First-principles data

Calculations on Mn₃Co₅RuBi₃ (Imm2, orthorhombic) with HSE yield a density of states within about 0.4 eV of the Fermi level of 0.443 states/eV per atom, a spin polarisation near the Fermi level of -31.01 %, a largest spin moment on one atom of 4.167 μB and an energy of mixing from MnRu2Bi and MnCo2Bi in the Fm-3m structure of -11.20 meV/atom. Calculations on CoNi₂Pd (R3̄m, rhombohedral) with HSE (remark: doubtful: the cells may be in different spin or electronic states, so their differences needn't come from the stated change) yield a formation energy of -0.09 eV/atom.